[G0W0@r2SCAN, plus r2SCAN's shift by spin-orbit coupling] PbCuAsS3 in Pmn21, on the r2SCAN structure: computed electronic band gap = 1.36 eV [experimental value: band gap = 1.31 eV (orthorhombic)]
[r²SCAN] Fe3Rh4Ir in Pmma: V_zz(Ir) = -4.45 ×10²¹ V/m², η_Q(Ir) = 0.64, magnitude of the Ir quadrupole coupling constant = 87.8 MHz, highest nuclear quadrupole resonance frequency of iridium = 46.9 MHz
[r2SCAN+rVV10] ZnInGaTe2Se2 in P1: RMS atomic displacement (Se, a axis, 298 K) = 0.111 Å, rms displacement u_rms of Se along [010] at T = 298 K = 0.115 Å, rms displacement of Se along c at 298 K = 0.107 Å
[HSE06+SOC] triclinic Sr2V2O7, hole transport (remark: The holes are so heavy that they may hop rather than move in bands, which the calculation assumes): maximum PF/τ at 600 K = 3.8 ×10¹⁰ W/(m K² s), maximum PF/τ at 900 K = 4.1 ×10¹⁰ W/(m K² s)